| crystal | system | theory | Sn Bader charge q (ground state) [e] |
|---|---|---|---|
| beta-Ga$_{2}$O$_{3}$ | calcium substituting for gallium next to tin substituting for gallium, charge 0, on the Ga site with 6 O at 1.94 to 2.07 Å, atom: Sn with 6 O at 2.02 to 2.12 Å, part of the defect | r2SCAN meta-GGA | 2.55 |